Computed values

Zr6Ti4AgAu (space group I4/mmm) by r2SCAN → frequency of the lowest Γ-point optical mode (negative values denote imaginary frequencies) 65.67 cm⁻¹
TiAg2In (space group P2/m) by BEEF-vdW → ΔEf 0.07 eV per atom
AlGa4NPAs3 (space group Cm) by PET-OMat-S (machine-learned potential) → isotropic aggregate VP 5.362 km s⁻¹, transverse elastic wave velocity in the polycrystal 3.154 km s⁻¹, θD from the mean sound velocity 381.9 K
CuRh3 (space group I4/mmm) by PET-OMAD-S (machine-learned potential) → second-order elastic constant C44 146.3 GPa, VRH Poisson's ratio 0.299, isotropic aggregate VP 5.900 km s⁻¹, transverse elastic wave velocity in the polycrystal 3.161 km s⁻¹, θD from the mean sound velocity 446.8 K
LiO (space group P-6m2), at 8 GPa by r2SCAN → relative volume change -7.346 %
MgCdSSe (space group P3m1), +1% biaxial strain in the (0001) plane by M05-2X → calculated bandgap 4.50 eV
antiperovskite Mg3NSb by r2SCAN → frequency of the lowest Γ-point optical mode (negative values denote imaginary frequencies) 156.0 cm⁻¹, κl,avg (300 K) 9.138 W m-1 K-1, mean κ_lat of the monoisotopic crystal at T = 300 K 9.392 W m-1 K-1
Rb2AsOF5 (space group I4mm), -1% biaxial strain in the (110) plane by r2SCAN → length of lattice vector a 5.905 Å, cell parameter along the c axis 8.902 Å, crystallographic density Dx 3.819 g/cc, mean nearest-neighbour distance 2.036 Å, shortest Rb–neighbor distance in the first coordination shell 2.987 Å, distance from Rb to its farthest first-shell neighbor 3.146 Å
In4PAsSb2 (space group Pmm2) by PET-OMat-S (machine-learned potential) → ΔEf -0.14 eV per atom
MgWS4 (space group P2/c), -1.5% biaxial strain in the (100) plane by r2SCAN → length of lattice vector a 5.806 Å, cell length b 7.063 Å, cell parameter along the c axis 5.919 Å, crystallographic density Dx 4.603 g/cc, mean nearest-neighbour distance 2.317 Å, shortest W–neighbor distance in the first coordination shell 2.226 Å
B1 ScSe, +2% biaxial strain in the (001) plane by HSE06 → calculated bandgap 0.00 eV
In3P2As (space group P63mc) by TM → hole effective mass (harmonic mean over directions) 0.121 m₀
Ag2InScSe3S (space group P1) by r2SCAN → atomic volume 26.9 A^3/atom
ordered Cs0.5K0.5Br (space group R-3m), at 3 GPa by PBEsol → calculated bandgap 4.62 eV
Cs2Na2Mg4SbAs3 (space group I4mm) by optPBE-vdW → hole effective mass (harmonic mean over directions) 0.553 m₀, alloy formation enthalpy from the P4mm parent compounds CsNaMg2Sb2 and CsNaMg2As2 -5.205 meV per atom
BaMg2AuZn (space group I4mm) by HISS → calculated bandgap 0.00 eV